compound & symmetry & case & functional & remark & result & measured \\
\hline
beta-manganese pyrovanadate & - & - & HSE06 hybrid DFT & - & net spin moment 0.9 μB per atom & - \\
MoNb$_{3}$N$_{4}$ & #187 & neutral N vacancy (V$_{\mathrm{N}}$) (next to 3 Mo and 3 Nb), 32-atom host supercell, chemical potentials taken from the elemental phases & PET-OMat-S (machine-learned potential) & - & E$_{f}$ 0.8 eV & - \\
Sn$_{2}$FeLiO$_{6}$(001) surface & #15 & film thickness 11.0 Å & DFT (PBEsol) & not the ground state & surface energy γ 1.1 J m-2 & - \\
delafossite silver indium oxide & #166 & - & DD-r2SCANH & - & calculated widest DOS gap near the Fermi level E$_{F}$ 2.231 eV; calculated energy of the lowest unoccupied state relative to the highest occupied state 2.231 eV & band gap 2.0 eV \\
Sn$_{3}$InAu$_{6}$ & #36 & - & PET-OMat-S (machine-learned potential) & - & E$_{form}$ -0.1 eV/atom & - \\
Bi$_{4}$Ni$_{3}$CoZr$_{4}$ & #215 & - & MACE-MPA-0 (machine-learned potential) & - & E$_{form}$ -0.4 eV/atom & - \\
InCoSc$_{2}$(110) surface & #123 & film thickness 6.7 Å & r2SCAN meta-GGA & - & density of electronic states g(E) within roughly 0.2 eV on either side of the Fermi level 0.622 states/eV per atom; spin polarization near the Fermi level 2.64 %; largest local magnetic moment (spin contribution) 1.611 Bohr magnetons & - \\
AlBa$_{3}$O$_{5}$ & #140 & Y substituting for Ba (Y$_{\mathrm{Ba}}$) (10-fold site), 1/24 substitution & HISS & doubtful: this method may have relaxed the cell to another structure than the given one & density of electronic states g(E) within roughly 0.4 eV on either side of the Fermi level 0.359 states/eV per atom & - \\
InSiTe3 & P-31m & W substituting for In, 1 in 6 & CAM-B3LYP & - & calculated widest DOS gap near the Fermi level E$_{F}$ 3.368 eV; calculated energy of the lowest unoccupied state relative to the highest occupied state 3.368 eV; total magnetic moment per cell 3 Bohr magnetons; largest local magnetic moment (spin contribution) 2.087 Bohr magnetons & - \\
SrLaSi4 & I-4m2 & (100) surface, 6.6 Å film & MS-PBEl & - & density of electronic states g(E) within roughly 0.2 eV on either side of the Fermi level 0.402 states/eV per atom & - \\
Mo$_{3}$TiHf$_{2}$N$_{6}$ & #1 & neutral Hf vacancy (V$_{\mathrm{Hf}}$) (site 2 of 2), 36-atom host supercell, chemical potentials taken from the elemental phases & MACE-MPA-0 (machine-learned potential) & - & E$_{f}$ 2.8 eV & - \\
MgSc3Ir2 & - & (110) film, about 9 Å thick (on the ordered crystal's own axes) & r2SCAN meta-GGA & - & work function 3.7 eV & - \\